Crystal & Space group & System & Theory & Density of states within about 0.2 eV of the Fermi level [states/eV per atom] & Spin polarisation near the Fermi level [%] & Largest spin moment on one atom [μB] \\
\hline
(11$\bar{2}$0)-oriented Fe$_{5}$Co surface & P$\bar{3}$m1 & film 7.9 angstroms in thickness & PBEsol & 0.899 & -13.50 & 2.692 \\
GdAl$_{2}$Si$_{2}$ & P$\bar{3}$m1 & - & EV93 & 0.381 & -9.59 & 6.782 \\